compound  space group  case  theory  result
hollandite-type KCr4O8  -  (100) surface  r²SCAN  work function 4.2 eV
hexagonal Y3AlN2  P63/mmc, hexagonal  -  r²SCAN  density 4.84 g/cm³; energy above competing phases 122 meV/atom; cohesive energy 5.62 eV/atom; states at Fermi level 0.34 per eV per atom
tetragonal MgPdAl6  P4/mmm, tetragonal  -  r²SCAN  formation energy -0.2 eV per atom
AgCdGaSe3  I-42d  elements: metals  HSE06  energy of the cheapest swap of two unlike atoms 0.23 eV